{"formula": "PbRb2F6", "sg": "P-3m1, no. 164", "xc": "HSE06", "theoretical direct band gap [eV]": 5.68, "theoretical Eg (with SOC) [eV]": 5.67}
{"formula": "PdAg4Cd2In2", "sg": "Fmmm", "xc": "r2SCAN", "magnetization M [μ_B/atom]": 0.00}
{"formula": "YRbSe2", "sg": "R-3m, no. 166", "xc": "HSE06", "theoretical direct band gap [eV]": 3.62}
{"formula": "1T-TiSeS", "xc": "r2SCAN+rVV10, harmonic", "lowest optical phonon frequency ω_opt(Γ) in r2SCAN (< 0 if imaginary) [1/cm]": 129, "max. phonon frequency at q = 0 (r2SCAN, without NAC) [1/cm]": 360, "lowest wavenumber of the cell-doubling phonons calculated with r2SCAN (negative if imaginary) [1/cm]": 26, "frequency of the most unstable phonon mode in r2SCAN with van der Waals corrections (negative, or 0 if none is unstable) [1/cm]": 0, "highest r2SCAN phonon frequency [1/cm]": 371, "average phonon frequency ⟨ω⟩ calculated with r2SCAN [1/cm]": 194}
{"formula": "Sr3Ga2N4", "sg": "Pnnm", "xc": "r2SCAN", "formation energy per atom [eV per atom]": -0.75}
{"formula": "ThCaP2", "sg": "R-3m, no. 166", "xc": "r2SCAN+rVV10", "remark": "without LO-TO splitting", "highest-frequency Γ mode without LO–TO splitting [1/cm]": 289}
{"formula": "Ti2InB", "sg": "P63/mmc", "xc": "PBE", "formation energy per atom [eV per atom]": -0.39}
{"formula": "BeP2O4F4", "sg": "C2/c", "xc": "r2SCAN", "mass density [g/cm³]": 2.41, "energy relative to competing phases [meV per atom]": -34, "energy of cohesion [eV per atom]": 5.06}